crystal & case & functional & remark & result \\
\hline
an O vacancy with added H near the interface of amorphous HfO2 on amorphous Al2O3 & 1.9 Å into the amorphous Al2O3 from interface 1 & DFT-HSE06 & one site in one model; a lower structure may be missing; the passivant doesn't stay bonded at the defect; not checked against measurements & binding energy versus interstitial H 4.6 Å into amorphous Al2O3, positive if bound, p-type limit with EF at the a-HfO2 VBM 0.35 eV \\
near-interface O vacancy plus H at the 4H-SiC(0001)/Al2O3 interface & 0.8 Å into the amorphous Al2O3 from interface 1, the Si face, (0001), of 4H-SiC against Al2O3 & DFT-r2SCAN & one site in one model; a lower structure may be missing; not checked against measurements & binding energy (positive if bound) relative to interstitial H 4.6 Å into the amorphous Al2O3 (Fermi level at the VBM of 4H-SiC) 0.92 eV \\